r2SCAN+rVV10 run on adsorbed Sb cluster of size n = 4 on Al(111), most stable of the structures adsorbed flat finished: shortest Sb-Sb distance within the cluster = 3.06 Å, shortest distance to a surface Al atom = 2.68 Å, net Hirshfeld spin moment on the cluster = 0.0 μB, adhesion energy against the free cluster frozen in this shape (positive if bound) = 8.28 eV
r2SCAN+rVV10 run on adsorbed antimony cluster of 5 atoms on single-layer MoTe₂, most stable of the structures adsorbed flat finished: shortest Sb-Sb distance within the cluster = 2.68 Å, shortest distance to a surface Te atom = 3.69 Å, net Bader charge on the cluster = -0.01 e, net Hirshfeld spin moment on the cluster = 0.8 μB, adhesion energy against the free cluster frozen in this shape (positive if bound) = 1.05 eV
r2SCAN+rVV10 run on 3-atom Sb cluster on the clean buckled-dimer Ge(100)-p(2×2) surface, most stable of the structures adsorbed flat finished: shortest Sb-Sb distance within the cluster = 2.83 Å, shortest distance to a surface Ge atom = 2.66 Å, net Bader charge on the cluster = 0.11 e, net Hirshfeld spin moment on the cluster = 0.0 μB, adhesion energy against the free cluster frozen in this shape (positive if bound) = 4.12 eV
r2SCAN+rVV10 run on a 6-atom Sb cluster on bare β-Si3N4(0001), lowest heaped or upright form (remark: the surface is metastable, as it has a lower form) finished: shortest Sb-Sb distance within the cluster = 2.73 Å, shortest distance to a surface N atom = 2.07 Å, net Bader charge on the cluster = 2.08 e, net Hirshfeld spin moment on the cluster = 0.0 μB, adhesion energy against the free cluster frozen in this shape (positive if bound) = 13.61 eV